Crystal, System, Theory, Remark, Result
the reaction Rh(acac)3* → Rh(CH3C(O)CHC(CH2)O)(acac)2* + H* on Rh(211) precovered with 5.6 Al per nm², "1.78 nm² cell, acac: acetylacetonate", harmonic transition-state theory on RPBE//rev-vdW-DF2, "may be too fast, as any rise to the separated fragments isn't counted; the reactant is unbound in this method, so this means little", log10 kf(200 °C) in s⁻¹ 8.7; log10 kf(300 °C) in s⁻¹ 9.5; log10 kf(400 °C) in s⁻¹ 10.0
the reaction CH3CH2I* → CH3CHI* + H* on Ru(0001) precovered with 2.9 tmm per nm², "1.02 nm² cell, tmm: trimethylenemethane", harmonic transition-state theory on r²SCAN+rVV10//rev-vdW-DF2, the same calculation in rev-vdW-DF2 missed its lab check on clean surfaces' barriers; further bonds break past the saddle, "log10 kf(200 °C) in s⁻¹ 0.4; log10 kf(300 °C) in s⁻¹ 2.3; log10 kf(400 °C) in s⁻¹ 3.7; common logarithm of the rate constant of the back reaction in s⁻¹ per site, at 300 °C and unit coverages 3.4; log10 of the reactive uptake coefficient at 300 °C, excluding site blocking by the layer -10.7"
reaction Ir(EtCp)(CO)2* → Ir(CO)2* + (EtCp)* on Ir(111) precovered with 7.4 O per nm², supercell area of 1.61 nm², harmonic transition-state theory on RPBE//rev-vdW-DF2, "may be too fast, as any rise to the separated fragments isn't counted; the reactant is unbound in this method, so this means little", log10 kf(200 °C) in s⁻¹ 8.1; log10 kf(300 °C) in s⁻¹ 9.0; log10 kf(400 °C) in s⁻¹ 9.7
AlH(dmap)* → AlH* + dmap* over the Al-terminated NiAl(100) slab, dmap: 1-dimethylamino-2-propoxide, harmonic transition-state theory on optB88-vdW//rev-vdW-DF2, the same calculation in rev-vdW-DF2 missed its lab check on barriers, "log10 kf(200 °C) in s⁻¹ 1.0; log10 kf(300 °C) in s⁻¹ 3.1; log10 kf(400 °C) in s⁻¹ 4.6; common logarithm of the rate constant of the back reaction in s⁻¹ per site, at 300 °C and unit coverages 1.6"